Computed values

| Crystal | Symmetry | Case | Functional | Dominant Raman peak position (120–400 cm⁻¹ window) [cm-1] | Differential Raman cross-section per unit volume of the most intense peak between 120 and 400 cm⁻¹ [10⁻⁹ per cm and steradian] | Combined scattering efficiency of all Raman peaks from 120 to 400 cm⁻¹ (longitudinal optical phonons omitted) [10⁻⁹ per cm and steradian] | Area of the dominant Raman band in the 120–400 cm⁻¹ window normalised to the whole-spectrum area [%] | Maximum zone-center phonon frequency without the nonanalytic correction [cm-1] | measured |
|---|---|---|---|---|---|---|---|---|---|
| LiIO3 | P63 | window: 120 400 | r2SCAN meta-GGA | 326 | 240.0 | 846.0 | 13 | 816 | highest zone-centre phonon = 848 cm⁻¹ (single crystal, E1 polar mode, Raman) |